First-principles data

formula & space group & theory & remark & highest zone-center phonon frequency [cm-1] \\
\hline
LiV3O8 & P21/m & HSE06+D3 & without LO-TO splitting & 1125 \\